Computed values

| crystal | space group | theory | result |
|---|---|---|---|
| PuInK₂F₈ | I4̄m2 | r²SCAN shifted to the HSE06 gap | refractive index perpendicular to the c axis at 589 nm 1.54; index of refraction along c at a wavelength of 589 nm 1.56 |
| HfFeCoB2 | I-4m2 | r2SCAN | CIE L* 78; a* 0.00; yellowness (b*) 2; CIELAB chroma 2 |
| K2Mn(SO4)2·2H2O | P-1 | r²SCAN+U | 11 component of the elastic stiffness tensor in Voigt notation 60.2 GPa; 12 component of the elastic stiffness tensor in Voigt notation 19.5 GPa; 13 component of the elastic stiffness tensor in Voigt notation 39.2 GPa; 22 component of the elastic stiffness tensor in Voigt notation 58.8 GPa; 23 component of the elastic stiffness tensor in Voigt notation 17.2 GPa; 33 component of the elastic stiffness tensor in Voigt notation 82.1 GPa |
| Sr(BrO3)2 | Cc | r2SCAN | Br–O nearest-neighbor distance 1.65 Å; Sr–O nearest-neighbor distance 2.52 Å |
| Mn₃Tl₂CsCl₉ | R3̄m | HSE06 | largest sphere-integrated Mn moment magnitude 4.46 μB |
| SrBa₂Li₄As₄ | Immm | r²SCAN shifted to the HSE06 gap | refractive index for 589 nm light polarised parallel to the a-axis 3.13; refractive index at 589 nm for light polarized along b 3.18; index of refraction along c at a wavelength of 589 nm 3.11 |
| Ag2VF6 | P21/c | r²SCAN+U shifted to the HSE06 gap | optical absorption edge at 1 μm⁻¹ (direct transitions only) 3.18 eV; calculated absorption onset energy minus bandgap 0.09 eV; optical absorption edge at 10 μm⁻¹ (direct transitions only) 4.01 eV; α at 589 nm (direct transitions only) 0.00 per μm; photovoltaic efficiency limit of a 0.5 μm film from direct optical transitions 2.5 % |
| InZnBr₃ | P1 | r²SCAN+rVV10 shifted to the HSE06 gap | static refractive index n(0) 2.07; high-frequency dielectric constant ε∞ 4.28; refractive index at a wavelength of 589 nm 2.16; long-wavelength Δn 0.067; 589 nm birefringence 0.080; Abbe value 16 |